We ran HSE06 on CsB3H8 (Cmcm) and found that its lattice constant a is 7.529 Å, its lattice parameter b is 8.707 Å and its lattice constant c is 8.944 Å.
We ran PBEsol on the neutral ruthenium vacancy (V$_\text{Ru}$) (site 1 of 3) in Y$_{4}$Ru$_{3}$Rh (P4/mmm) (relative to the pure elements, supercell of 32 atoms) and found that its E$_{f}$ is 0.56 eV.
We ran HSE06 on SrAgBi(010) surface (Pnma) (9.9 Å thick) and found that its calculated electronic band gap is 0.20 eV.
When the neutral aluminum vacancy (V$_\text{Al}$) in ordered In$_{0.75}$Al$_{0.25}$N (Pmm2) (32-atom supercell) is calculated with r2SCAN, the average outward displacement of the defect's nearest neighbors is 0.391 Å and the greatest distance moved by any host atom is 0.483 Å.
When the (010) surface of CdZnS2 (Pna21) (11.9 Å film) is calculated with PBEsol, the E$_{vac}$ − E$_{CBM}$ is 4.10 eV.
When InGa$_{2}$Al$_{2}$P$_{5}$ (Cm) is calculated with r2SCAN+SOC, the reciprocal of the direction-averaged inverse hole effective mass is 0.318 m₀.
We ran r2SCAN on Au$_{2}$SbTe (R-3m) and found that its DOS within ~0.2 eV of E$_{F}$ is 0.517 states/eV per atom and its average band velocity magnitude at E$_{F}$ is 9.319 10⁵ m/s.
When a neutral Ni vacancy in LiNiH3 (Pm-3m) (40-atom cell) is calculated with HSE06, the DOS within ~0.4 eV of E$_{F}$ is 0.114 states/eV per atom.
When the neutral chromium vacancy (V$_\text{Cr}$) in CuCoCr$_{4}$S$_{8}$ (F-43m) (relative to the pure elements, supercell of 28 atoms) is calculated with HSE06 (remark: doubtful: it includes the strain energy of another functional's geometry), the E$_{f}$ is 5.71 eV.
When Mn$_{6}$Co$_{5}$Ge (Cmmm) is calculated with PBEsol, the isotropic aggregate V$_{P}$ is 6.423 km/s, the shear sound speed (polycrystalline) is 3.550 km/s and the Debye temperature from elastic constants is 521.4 K.
When CsKO(001) surface (C2/m) (6.8 Å thick) is calculated with LDA, the calculated lowest direct band-gap energy E$_{dir}$ is 0.692 eV.
When a slab cut parallel to the (11-20) plane of GaAl$_{3}$P$_{3}$As (thickness: approx. 10 Å, indexing: ordered cell, substitution: N for outermost As) is calculated with HISS+SOC, the VBM depth below vacuum is 6.28 eV.